First-principles data

formula  case  functional  remark  vertical trap level ET − EV(a-InGaZnO4) for charge -1 → 0 [eV]  relaxation energy after the vertical transition from charge -1 to 0 [eV]  ΔQ (0/-1) [amu^½ Å]
Zn substituting for Hf near the a-HfO2/a-InGaZnO4 interface  0.5 Å into the amorphous HfO2 from interface 2, at a site bonded to 8 O  HSE06  one site in one model; a metastable level; involves a charge at which the stack's own anions bond to each other; not converged with the cell's size; this method missed its lab check; includes rebonding  0.38  1.52  11.9